## nitrate of soda (NaNO3) [C2/c, no. 15]
PBEsol results
lattice constant a: 8.855 Å
lattice constant b: 5.114 Å
lattice constant c: 6.224 Å

## SiGeN2O [P21, no. 4]
PBEsol results
lattice constant a: 5.372 Å
lattice constant b: 4.987 Å
lattice constant c: 5.391 Å
β of the conventional cell: 116.7 °

## MgZn4O5 [Cm, no. 8], gallium-on-zinc substitution (site 3 of 4), 1 of 12 replaced
PBE results
lattice constant a: 10.87 Å
lattice constant b: 3.284 Å
lattice constant c: 8.014 Å
mean distance from the doped site to its 4 nearest neighbours: 1.907 Å
change in volume per atom: 0.753 %

## BAl3N4 [P-43m, no. 215], mercury-on-boron substitution, 1 of 4 replaced
LDA results
lattice constant a: 4.250 Å
mean distance from the doped site to its 4 nearest neighbours: 2.210 Å
change in volume per atom: 5.962 %